First-principles data

At the MACE-MPA-0 (machine-learned potential) level, La6Ag3Au (Amm2) shows a volume of 29.5 Å³ per atom.
According to GGA-PBEsol, In4GaAlN3As3 (Cm) has a volume of 19.4 Å³ per atom.
According to PET-OMat-S (machine-learned potential), PbSi4Ge4C (P1) has a volume of 20.8 Å³ per atom.
At the PET-OMat-S (machine-learned potential) level, Co2Pd4NiPt (Pm) shows a volume of 13.9 Å³ per atom.
According to GGA-PBEsol, Cr5Fe3 (Cmmm) has a volume of 11.0 Å³ per atom.
At the PET-MAD-S 1.6 (machine-learned potential) level, TaNb3N5 (Cm) shows a volume of 11.2 Å³ per atom.
At the MACE-MPA-0 (machine-learned potential) level, V4Pd5 (I4/mmm) shows a volume of 14.5 Å³ per atom.
According to r²SCAN, IrCuO4 (I41md) has a volume of 10.1 Å³ per atom.